{"formula": "interstitial O in the subsurface of Si-terminated IrSi(011)", "case": "axes b < a < c, the most weakly bound atom of an adsorbed layer of 5.1 O atoms/nm² (4 per cell), with the others left on the surface, most stable site 2.15 to 4.3 Å deep", "xc": "rev-vdW-DF2", "remark": "the layer reconstructs the surface, and other reconstructions may be lower; a whole plane shifted sideways, so it may depend on the slab's size; metastable, as a structure with another adatom moved lies lower", "lowest of the three vibrational frequencies of O (host atoms fixed) [cm-1]": 306, "ν_mid(O) (middle of 3 modes, fixed host) [cm-1]": 432, "O vibrational frequency (highest of three modes, frozen lattice) [cm-1]": 632}
{"formula": "subsurface interstitial O under the ferromagnetic Co(0001) surface", "case": "2.1 O/nm², most stable site at depth ≤ 2.15 Å", "xc": "rev-vdW-DF2", "lowest of the three vibrational frequencies of O (host atoms fixed) [cm-1]": 351, "ν_mid(O) (middle of 3 modes, fixed host) [cm-1]": 492, "O vibrational frequency (highest of three modes, frozen lattice) [cm-1]": 495}
{"formula": "O incorporated interstitially just under the mixed Ni–Si termination of NiSi(111)", "case": "axes b < a < c, the most weakly bound atom of an adsorbed layer of 10.4 O atoms/nm² (8 per cell), with the others left on the surface, most stable site 2.15 to 4.3 Å deep", "xc": "rev-vdW-DF2", "remark": "the layer reconstructs the surface, and other reconstructions may be lower", "lowest of the three vibrational frequencies of O (host atoms fixed) [cm-1]": 257, "ν_mid(O) (middle of 3 modes, fixed host) [cm-1]": 522, "O vibrational frequency (highest of three modes, frozen lattice) [cm-1]": 656}
{"formula": "O/Cu(100)", "case": "oxygen coverage of 1.7 nm⁻², most stable position", "xc": "rev-vdW-DF2", "lowest of the three vibrational frequencies of O (host atoms fixed) [cm-1]": 314, "ν_mid(O) (middle of 3 modes, fixed host) [cm-1]": 333, "O vibrational frequency (highest of three modes, frozen lattice) [cm-1]": 337}
{"formula": "an extra O atom in amorphous W2C", "case": "in one cell, at the most stable site, with nearby atoms W 2.12, W 2.17, W 2.18, W 2.18, W 2.23 Å away", "xc": "r²SCAN", "remark": "a learned potential made the glass", "lowest of the three O vibrational frequencies with host atoms fixed [cm-1]": 424, "ν_2 of O (fixed host, ν_1 ≤ ν_2 ≤ ν_3) [cm-1]": 447, "O vibrational frequency (frozen host, highest of three modes) [cm-1]": 564}
{"formula": "subsurface interstitial O under the Al-terminated γ-TiAl(110) surface", "case": "indices of the four-atom cell, 1.5 O atoms/nm², most stable site 2.15 to 5 Å deep", "xc": "rev-vdW-DF2", "lowest of the three vibrational frequencies of O (host atoms fixed) [cm-1]": 381, "ν_mid(O) (middle of 3 modes, fixed host) [cm-1]": 468, "O vibrational frequency (highest of three modes, frozen lattice) [cm-1]": 473}
{"formula": "an extra O atom in amorphous MoN", "case": "in one cell, at the most stable site, with nearby atoms Mo 1.96, Mo 2.01, Mo 2.31 Å away", "xc": "r²SCAN", "remark": "a most stable site has a host atom moved to another place, and a lower one may have been missed; a learned potential made the glass", "lowest of the three O vibrational frequencies with host atoms fixed [cm-1]": 233, "ν_2 of O (fixed host, ν_1 ≤ ν_2 ≤ ν_3) [cm-1]": 461, "O vibrational frequency (frozen host, highest of three modes) [cm-1]": 546}
{"formula": "the transition state for diffusion of O into the Al/Ni-terminated NiAl(110) surface", "case": "the most weakly bound atom of an adsorbed layer of 10.0 O atoms/nm² (7 per cell), with the others left on the surface, between its most stable site on the surface and that up to 2.15 Å deep", "xc": "rev-vdW-DF2", "remark": "the saddle leads to a state with another adatom moved", "ν_⊥(O) (lower of two modes perpendicular to the path, fixed host) [cm-1]": 450, "vibrational wavenumber of O in the frozen host (upper of two modes normal to the path) [cm-1]": 763}